Computed values

Formula, Symmetry, Theory, Calculated minimum vertical band gap [eV]
InBr2I, C2/m, HSE06, 2.111